## monoclinic AlAgP₂S₆ (space group C2, No. 5), absolute temperature 300 K
r²SCAN+rVV10 results
cubic forces at classical thermal displacements percent of harmonic: 16
four phonon percent of heat carrying phonons scattering: 24
tunnelling percent of conductivity: 18

## orthorhombic La₂Te₂S (space group Cmc2₁, No. 36), hole carriers
r²SCAN with spin–orbit coupling results
Seebeck coefficient at 300 K (doping 1e+18 per cm³): 560 μV/K
Seebeck coefficient at 300 K (doping 1e+19 per cm³): 364 μV/K
Seebeck coefficient at 300 K (doping 1e+20 per cm³): 188 μV/K
Seebeck coefficient at 300 K (doping 1e+21 per cm³): 63 μV/K

## monoclinic Al₂BaSi₂O₈ (space group C2/c, No. 15), absolute temperature 300 K
r2SCAN results
frequency below which heat is carried (50%): 57 cm-1
frequency below which heat is carried (90%): 391 cm-1

## tetragonal ReSm₂O₅ (space group P4/n, No. 85)
r2SCAN results
vibrational free energy (50 K): 60 meV/atom
vibrational free energy (100 K): 58 meV/atom
vibrational free energy (200 K): 47 meV/atom
vibrational free energy (298 K): 28 meV/atom
vibrational free energy (600 K): -67 meV/atom
vibrational free energy (1000 K): -249 meV/atom

## SrLaAl3O7 (space group Cmm2), electrons
HSE06 with spin–orbit coupling results
Seebeck coefficient at 300 K (doping 1e+18 per cm³): -387 μV/K
Seebeck coefficient at 300 K (doping 1e+19 per cm³): -198 μV/K
Seebeck coefficient at 300 K (doping 1e+20 per cm³): -72 μV/K

## Cu3NbO4 (space group I-42m)
HSE06 with spin–orbit coupling results
undoped conductivity over relaxation time (900 K): 0.0042 ×10¹⁸ per Ω m s

## mitrofanovite Pt3Te4 (space group R-3m)
r²SCAN+rVV10 results
mean phonon frequency (Pt): 122 cm-1
mean phonon frequency (Te): 129 cm-1

## monoclinic SnPtS₄ (space group P2/m, No. 10)
r²SCAN+rVV10 and r²SCAN results
electron Frohlich coupling: 0.511
electron polaron binding: 14 meV
electron polaron mass: 0.61 m_e
hole Frohlich coupling: 0.861
hole polaron binding: 25 meV
hole polaron mass: 1.2 m_e

## ScAu3 (space group Pmmn)
r2SCAN results
rms displacement at 298 K (Sc, a): 0.085 Å
rms displacement at 298 K (Sc, b): 0.087 Å
rms displacement at 298 K (Sc, c): 0.083 Å
rms displacement at 298 K (Au, a): 0.090 Å
rms displacement at 298 K (Au, b): 0.094 Å
rms displacement at 298 K (Au, c): 0.084 Å

## K3Cr11S18 (space group C2/m)
r2SCAN results
vibrational free energy (50 K): 44 meV/atom
vibrational free energy (100 K): 42 meV/atom
vibrational free energy (200 K): 30 meV/atom
vibrational free energy (298 K): 8 meV/atom
vibrational free energy (600 K): -100 meV/atom
vibrational free energy (1000 K): -302 meV/atom

## tetragonal YLaF₆ (space group P4₂/m, No. 84)
r2SCAN results
remark: without LO-TO splitting
highest zone-center phonon: 528 cm⁻¹

## monoclinic BaZnSe₂O₆ (space group P2₁/c, No. 14)
r2SCAN results
rms displacement along one axis at 298 K (Ba): 0.113 Å
rms displacement along one axis at 298 K (Zn): 0.121 Å
rms displacement along one axis at 298 K (Se): 0.110 Å
rms displacement along one axis at 298 K (O): 0.141 Å